DFT results

monoclinic NbMo2S5Se in #8, 2D sheet, 2-layer
functional: LDA
density of states N(E) averaged over approximately EF ± 0.2 eV: 0.345 states/eV per atom

tetragonal Ti3Nb2C2N3 in #139, oxygen at the nitrogen position (ON) (next to 2 Nb and 4 Ti), on 1 of 15 sublattice sites
functional: PBEsol
substitution energy E_sub: -1.63 eV

tetragonal Sr4ZnIn in #123, (110) surface, thickness t = 11.2 Å
functional: r2SCAN+SOC
work function φ: 2.70 eV

Pd8Te in I4/mmm, (110) surface, 11.7 Å film
functional: r2SCAN+SOC
density of states N(E) averaged over approximately EF ± 0.2 eV: 1.056 states/eV per atom